Simulation summary

We ran HSE on SrCuAs [I4$_1$md] and found that its calculated bandgap is 0.62 eV.

When RbMnBr$_2$F [P4/mmm] is calculated with HSE, the calculated bandgap is 5.04 eV.

When Hf$_2$ZrNi$_2$Pd$_2$P$_4$ [Pm] is calculated with HSE, the calculated bandgap is 0.00 eV.

When Rb$_3$At$_2$Br [Immm] is calculated with HSE, the calculated bandgap is 4.07 eV.